Simulation summary

The point defect C_O in sapphire (Al2O3) (charge +3, spin 1/2, about C1 symmetry, nucleus: Al with 5 O at 1.76 to 2.07 Å and 1 C at 2.16 Å, 2.16 Å from the atom with the most spin) was studied in PBEsol on HSE06 geometries (remark: the sign means little, as η is near 1), where its ²⁷Al CQ equals 5.17 MHz. Within PBEsol on HSE06 geometries, the point defect Al_N in wurtzite AlN (charge +3, spin 1/2, about C1 symmetry, nucleus: Al with 4 N at 1.87 to 1.91 Å, 4.68 Å from the atom with the most spin) (remark: this charge is never the stable one) is found to have a ²⁷Al CQ of -3.63 MHz and a Voronoi spin population of the atom of 0.011 electrons.